[rev-vdW-DF2] Nb/1H-NbS2 free-standing monolayer with one S2 double vacancy, both S atoms of a column removed (one Nb atom), at the saddle point for penetration through the sheet: structural deformation energy of the sheet = 2.56 eV
[r²SCAN+rVV10] one Sb atom on a perfect, vacancy-free 1T-ZrS2 ML sheet (freestanding), at the saddle point for penetration through the sheet: structural deformation energy of the sheet = 4.34 eV
[rev-vdW-DF2] isolated Sn atom on defective free-standing ML 1H-NbS2 (one V_S, upper S sublayer), at the saddle point for penetration through the sheet: structural deformation energy of the sheet = 4.76 eV
[r²SCAN+rVV10] isolated Pd atom on defective free-standing ML 1H-MoS2 (one V_S, upper S sublayer), at the saddle point for penetration through the sheet: structural deformation energy of the sheet = 5.85 eV
[r²SCAN+rVV10] one Cr atom on free-standing graphene with a divacancy whose 4 rim atoms each carry one H, at the transition state for passing through: structural deformation energy of the sheet = 1.40 eV
[r²SCAN+rVV10] single indium atom on free-standing graphene with a divacancy whose 4 rim atoms alternate N, O, N, ..., at the saddle point for penetration through the sheet: structural deformation energy of the sheet = 3.70 eV
[r²SCAN+rVV10] one Pt atom on suspended single-layer 1H-WSe2 containing one W vacancy, at the saddle point for penetration through the sheet: structural deformation energy of the sheet = 0.34 eV
[r²SCAN+rVV10] one Zr atom on a perfect, vacancy-free 1T-SnS2 ML sheet (freestanding), at the saddle point for penetration through the sheet: structural deformation energy of the sheet = 6.73 eV
[r²SCAN+rVV10] one Ca atom on a perfect, vacancy-free 1T-TiS2 ML sheet (freestanding), at the saddle point for penetration through the sheet: structural deformation energy of the sheet = 4.84 eV
[r²SCAN+rVV10] isolated Re atom on defective free-standing ML 1H-MoS2 (one V_S, upper S sublayer), at the saddle point for penetration through the sheet: structural deformation energy of the sheet = 7.06 eV
[r²SCAN+rVV10] isolated Fe atom on defective free-standing ML 1H-MoS2 (one V_S, upper S sublayer), at the saddle point for penetration through the sheet: structural deformation energy of the sheet = 3.51 eV
[r²SCAN+rVV10] Li/1T-PtSe2 monolayer with one upper-face Se monovacancy (one Li atom, no substrate), at the saddle point for penetration through the sheet: structural deformation energy of the sheet = 0.67 eV
[r²SCAN+rVV10] one Pd atom on free-standing monolayer h-BN with a four-atom hole (one N and its three neighbours) whose 6 rim atoms each carry one H, at the transition state for passing through: structural deformation energy of the sheet = 0.21 eV
[r²SCAN+rVV10] one Mo atom on a free-standing octahedral (1T) SnS2 monolayer missing one S atom from the upper face and a nearest S atom from the lower face, at the saddle point for penetration through the sheet: structural deformation energy of the sheet = 4.14 eV
[r²SCAN+rVV10] one Li atom on a perfect, vacancy-free 1H-MoTe2 ML sheet (freestanding), at the saddle point for penetration through the sheet: structural deformation energy of the sheet = 1.17 eV
[r²SCAN+rVV10] one Ru atom on a perfect, vacancy-free 1T-HfS2 ML sheet (freestanding), at the saddle point for penetration through the sheet: structural deformation energy of the sheet = 3.48 eV
[r²SCAN+rVV10] one Li atom on free-standing monolayer h-BN with a Stone-Wales defect, at the transition state for passing through (remark: the atom heals the defect): structural deformation energy of the sheet = 3.44 eV
[r²SCAN+rVV10] isolated Ni atom on a suspended pristine GaS monolayer, at the saddle point for penetration through the sheet: structural deformation energy of the sheet = 0.52 eV
[r²SCAN+rVV10] one Sb atom on free-standing monolayer h-BN with a 21.8° tilt boundary of pentagons and heptagons, with N-N bonds, at the transition state for passing through: structural deformation energy of the sheet = 9.80 eV
[r²SCAN+rVV10] one He atom on free-standing monolayer 1H-WS2 with one S vacancy in the upper face, at the transition state for passing through: energy penalty for distortion of the host sheet = 1.21 eV, net magnetic moment = 0.00 μ_B
[rev-vdW-DF2] Ti/1H-NbS2 free-standing monolayer with one S2 double vacancy, both S atoms of a column removed (one Ti atom), at the saddle point for penetration through the sheet: structural deformation energy of the sheet = 2.43 eV
[r²SCAN+rVV10] single Ni atom on freestanding graphene with a divacancy whose 4 edge carbons each bind a single H, at the saddle point for penetration through the sheet: structural deformation energy of the sheet = 1.58 eV
[r²SCAN+rVV10] one Cu atom on a free-standing GaS monolayer missing one S atom from its upper face, at the saddle point for penetration through the sheet: structural deformation energy of the sheet = 1.40 eV
[r²SCAN+rVV10] lone cesium atom on a free-standing one-layer h-BN membrane with a 21.8° pentagon/heptagon tilt grain boundary of the B-B bonded type, at the saddle point for penetration through the sheet: structural deformation energy of the sheet = 10.94 eV
[r²SCAN+rVV10] single Ir atom on free-standing graphene with a C monovacancy whose 3 edge atoms are substituted by N, at the saddle point for penetration through the sheet: structural deformation energy of the sheet = 3.02 eV
[r²SCAN+rVV10] one Ni atom on free-standing monolayer h-BN with a Stone-Wales defect, at the transition state for passing through (remark: the atom heals the defect): structural deformation energy of the sheet = 2.56 eV
[r²SCAN+rVV10] one Rh atom on a free-standing octahedral (1T) ZrS2 monolayer missing one S atom from the upper face and a nearest S atom from the lower face, at the saddle point for penetration through the sheet: structural deformation energy of the sheet = 1.07 eV
[rev-vdW-DF2] one Bi atom on free-standing pristine monolayer 1H-TaS2, at the transition state for passing through: structural deformation energy of the sheet = 6.31 eV
[r²SCAN+rVV10] single Re atom on freestanding monolayer h-BN with a divacancy, at the saddle point for penetration through the sheet: structural deformation energy of the sheet = 1.77 eV
[r²SCAN+rVV10] one Ta atom on a perfect, vacancy-free 1T-PtS2 ML sheet (freestanding), at the saddle point for penetration through the sheet: structural deformation energy of the sheet = 7.93 eV
[r²SCAN+rVV10] single Ti atom on freestanding monolayer h-BN with a divacancy, at the saddle point for penetration through the sheet: structural deformation energy of the sheet = 1.02 eV
[r²SCAN+rVV10] He/1H-MoS2 (one He atom, free-standing monolayer, one top-side V_S), at the transition state for permeation: energy penalty for distortion of the host sheet = 1.10 eV, net magnetic moment = 0.00 μ_B, size of the largest atomic moment that opposes the main one (in its PAW sphere) = 0.39 μB, size of the largest atomic moment (in its PAW sphere) = 0.48 μB